Simulation summary

We ran DFT-r2SCAN on Sc<sub>2</sub>GeSb in Cmcm, #63 and found that its resistivity times mean free path along worst axis is 88.6 ×10⁻¹⁶ Ω m².
When SnZrHf<sub>2</sub>N in Cmcm, #63 is calculated with DFT-r2SCAN, the unscreened plasma energy of free electrons is 3.55 eV, the least unscreened plasma energy over polarisations is 2.32 eV, the lowest plasmon is 18.05 eV, the sunlight absorbed by an opaque piece is 46 %, the daylight through a 10 nm film is 30 % and the width of hyperbolic range is 0.00 eV.
When Zr<sub>4</sub>C<sub>2</sub>P in Cmcm, #63 is calculated with DFT-r2SCAN, the elastic constant (C44) is 97.1 GPa, the elastic constant (C55) is 118 GPa and the elastic constant (C66) is 149 GPa.
We ran DFT-r2SCAN on Au<sub>4</sub>CaAs in F-43m, #216 and found that its mean Bader basin volume (Ca) is 13.4 Å³, its mean Bader basin volume (Au) is 20.8 Å³ and its mean Bader basin volume (As) is 24.4 Å³.
We ran r2SCAN+U on ZnFe<sub>2</sub>Se<sub>4</sub>O<sub>12</sub> in Pc, #7 and found that its bulk modulus is 53 GPa.
We ran r2SCAN+rVV10 on NdTlTe<sub>2</sub> in R-3m, #166 and found that its shear modulus is 20.5 GPa, its Young's modulus is 51.2 GPa, its Poisson ratio is 0.25, its density is 6.99 g/cm³, its hydrostatic bulk modulus is 34.1 GPa and its universal anisotropy index is 1.6. Experiment gives NdTlTe2 (R-3m) a density of 6.9 g/cm³ (α-NaFeO2 type, X-ray density).
We ran r2SCAN shifted to the HSE06 gap on defect pyrochlore silver metaantimonate and found that its direct absorption at 589 nm is 0.00 per μm and its efficiency of an ideal solar cell 0.5 μm thick by direct absorption is 6.6 %.
We ran GW (G0W0@HSE06) on In<sub>3</sub>Cs in I-4m2, #119 and found that its calculated least direct gap is 0.47 eV, its quasiparticle weight at valence top is 0.76, its quasiparticle weight at conduction bottom is 0.76, its calculated band gap with spin-orbit coupling is 0.29 eV and its calculated least direct gap with spin-orbit coupling is 0.45 eV.
We ran DFT-r2SCAN on Mg3Mo2O8(OH)2 in P21/c and found that its electron mass (at 19° from the normal to the ab plane) is 8.0 m_e, its electron mass (at 19° from a) is 17 m_e and its electron mass (along b) is 27 m_e.
When monoclinic I₆Na₃Pu in C2 is calculated with r2SCAN+U, the mean Bader charge (Na) is 0.87 e, the mean Bader charge (Pu) is 1.81 e and the mean Bader charge (I) is -0.74 e.
When Tl2NpBr6 in P-31m is calculated with r2SCAN+rVV10, the magnetic moment is 0.33 μB per atom.
We ran r2SCAN+U on In<sub>2</sub>MnZnF<sub>6</sub> in Fm-3m, #225 and found that its largest spin moment within a sphere is 4.28 μB.
When Co<sub>2</sub>BaSbF<sub>8</sub> in P-1, #2 is calculated with r2SCAN+U, the states at Fermi level with spin-orbit coupling is 0.68 per eV per atom.
We ran DFT-r2SCAN on Ni<sub>13</sub>Tb<sub>3</sub>B<sub>2</sub> in P6/mmm, #191 and found that its states at the Fermi level is 0.52 per eV per atom.
We ran DFT-r2SCAN on Ca5Ge2P in Pbam and found that its states at the Fermi level is 0.14 per eV per atom.
When PbSHBr in C2/m, #12 is calculated with r2SCAN+rVV10, the band centre from the valence band top (filled shells, S 3p) is -2.17 eV, the electrons per atom (filled shells, Br 4p) is 5.4 and the band centre from the valence band top (filled shells, Br 4p) is -1.68 eV.
We ran DFT-r2SCAN on GaPt<sub>4</sub>Sc<sub>2</sub>Si<sub>3</sub> in P-4m2, #115 and found that its mean Bader basin volume (Sc) is 11.4 Å³, its mean Bader basin volume (Pt) is 23.3 Å³, its mean Bader basin volume (Ga) is 12.4 Å³ and its mean Bader basin volume (Si) is 11.9 Å³.
When TiAg<sub>2</sub>K<sub>2</sub>Te<sub>4</sub> in C222, #21 is calculated with r2SCAN+rVV10, the formation energy is -0.80 eV per atom.
We ran DFT-r2SCAN on IrPdLiF<sub>6</sub> in P-31c, #163 and found that its electron mass (in the ab plane) is 39 m_e.
When Ru<sub>5</sub>V<sub>4</sub>Ta in P4/mmm, #123 is calculated with DFT-r2SCAN, the interband ε2 (3 eV) is 33 and the interband ε2 (5 eV) is 13.
We ran DFT-r2SCAN on Ti6ZnSb in Pm-3 and found that its shear modulus is 60.2 GPa, its Young's modulus is 154 GPa, its Poisson ratio is 0.27, its density is 5.79 g/cm³, its hydrostatic bulk modulus is 113 GPa and its universal anisotropy index is 0.09.
When the 121Sb Mössbauer spectrum of K3Sr2SbO6 in C2/m is calculated with DFT-r2SCAN, the isomer shift against InSb (Sb) is 7.33 mm/s, the quadrupole coupling (Sb) is -0.48 mm/s, the field gradient Vzz (Sb) is 1.10 ×10²¹ V/m² and the field gradient's asymmetry (Sb) is 0.53.
We ran DFT-HSE06 on VCeKCl<sub>6</sub> in P-31c, #163 and found that its sizes of the largest moments within atomic spheres (V) is 2.50 μB and its sizes of the largest moments within atomic spheres (Ce) is 0.99 μB.
We ran r2SCAN+U on Mo<sub>4</sub>Y<sub>4</sub>O<sub>11</sub> in Pbam, #55 and found that its electron mass (along c) is 1.5 m_e.